| Crystal | Symmetry | System | Theory | Remark | Result |
|---|---|---|---|---|---|
| Si(100)-(2×1), with one OH and one H on each dimer, and every OH on the same side of the row | - | Cl atom (in Cl2P; bonded to P; one of 2 alike) of reacted PCl3 (split into Cl2P (on Si) and Cl (on Si)), coverage 0.85 per nm² | r2SCAN on r2SCAN+rVV10 geometries | the surface is metastable, as it has a lower form; other products may be lower | Bader charge of Cl (ground state) -0.54 e; Bader charge of Cl (with the core hole, counting its charge) 0.08 e; adsorbate's gain of Bader electrons with the core hole (which overstates the charge transfer) 0.32; range of the initial-state Cl 2p3/2 shifts over the like atoms (highest less lowest) 0.07 eV |
| gas-phase oxidative addition Pt(CH3)2(cod) + HF → PtH(CH3)2(cod)F | - | cod: 1,5-cyclooctadiene | ωB97X-D3(BJ) | the path may end in a higher isomer of the product | Hirshfeld charge on the Pt in the product 0.50 e |
| GaP (F-43m) with Sn on 1.56% of the Ga sites (3.9×10²⁰ cm⁻³) | - | periodic array of neutral dopants, at the undoped r2SCAN lattice, no spin-orbit coupling | DFT-r2SCAN | not checked against measurements; one dopant per cell can't show mixed charge states | number of free electrons per dopant 1 |
| bare rutile GeO2(110) | - | ordered monolayer of the thiol C4H10S (R-SH → RS* + H*, R = butyl, H* on a surface anion) | r2SCAN+rVV10 on rev-vdW-DF2 geometries | not checked against measurements; sensitive to the slab's thickness; a small difference, which magnifies errors | reaction energy per added molecule (on going from 2.80 to 3.74 per nm², negative if favourable) -0.8 eV |
| MoOCl4 + HCOOH → Mo(HCOO)(OH)Cl4 (addition, gas phase) | - | - | transition-state theory with Eckart tunneling on CCSD(T)//ωB97X-D3(BJ) | not checked against measurements; may be far slower at low pressure; its basis overbinds saddles with such heavy atoms, so the barrier is probably too low | log10 of the rate constant in cm³ molecule⁻¹ s⁻¹ (100 °C, high-pressure limit) -30.5; log10 of the rate constant in cm³ molecule⁻¹ s⁻¹ (200 °C, high-pressure limit) -27.1; log10 of the rate constant in cm³ molecule⁻¹ s⁻¹ (300 °C, high-pressure limit) -24.9; log10 of the rate constant in cm³ molecule⁻¹ s⁻¹ (400 °C, high-pressure limit) -23.3 |
| NbP | I4_1md, No. 109 | NbAs-type, (001)[110] shear, other stress components relaxed | DFT-PBEsol | not checked against measurements | engineering shear strain at the peak stress 21 % |
| aqueous [Cu(C6H4O2)2]³⁻ | - | roughly seesaw, singlet, ligand bound by 4 phenolic O; ligand, in any protonation state: catecholate | B3LYP-D4/C-PCM with 12 explicit outer waters | - | mean bond length from Cu to the ligand's phenolic O 2.123 Å; number of hydrogen bonds donated to the outer waters 0.00; number of hydrogen bonds accepted from the outer waters 8 |
| one Na atom on free-standing pristine graphene, at 4% biaxial tension | - | where it lands | r2SCAN+rVV10 | the spin state depends on the k-mesh | Hirshfeld moment of Na 0.00 μB; net spin moment 0.0 μB |